Simulation summary

According to DFT (PBE), neutral V_Se in Tl₃AsSe₂S [#8] (28-atom cell) has an average displacement of first-nearest-neighbor atoms away from the defect site of 0.003 Å and a maximum displacement of a host atom from its unrelaxed position of 0.655 Å.
According to r2SCAN+D3(BJ), Pt₂SnS₆ [#162] has a lattice parameter a of 6.177 Å, a c-axis length of 5.677 Å, a density of 6.207 g/cm³, a nearest-neighbor distance averaged over all atoms of 2.409 Å and an average spacing between adjacent layers of 5.677 Å.
At the PW91 level, low-temperature Sn₂Ni₃ shows a D(E) averaged from about 0.4 eV below to about 0.4 eV above EF of 0.590 states/eV per atom.
At the DFT (PBEsol) level, the (010) TiGeSi surface [#43] (10.8 Å film) shows a work function Φ of 3.96 eV.
According to r2SCAN meta-GGA, the (001) NbTa₂C₃ surface [#71] (18.9 Å film) has a specific surface energy of 3.54 J/m2.
At the DFT-LDA level, the (11-20) α-GeTe surface (16.9 Å film) shows an ionization potential (IP) of 5.02 eV.
At the DFT (PBEsol) level, Ru₃NiSi₈ [#221] shows a NiSi₂–RuSi₂ mixing energy (Fm-3m endmembers as reference) of -38.69 meV atom⁻¹.
According to DFT (PBEsol), the (100) ZnNaAs surface [#129] (6.2 Å film) has an electron affinity of 3.58 eV.
At the PET-MAD-S 1.6 (machine-learned potential) level, the (001) surface of In [Fm-3m] (7.2 Å film) shows a specific surface energy of 0.37 J/m2. Experimentally, In (I4/mmm) has a mean surface energy of 0.63 J/m² (generally measured just below the melting point).
At the DFT (PBEsol) level, the (010) Ti₃SeS₂ surface [#8] (6.5 Å film) (remark: doubtful) shows a work function Φ of 3.86 eV.
At the DFT (PBEsol) level, LiGaS2 [Pna21] shows an E_form of -1.04 eV/atom.
According to RPBE, ScVTa2O8 [Imm2] (remark: doubtful: it includes the strain energy of another functional's geometry) has a VTaO₄–ScTaO₄ mixing energy (I41md endmembers as reference) of 21.24 meV atom⁻¹.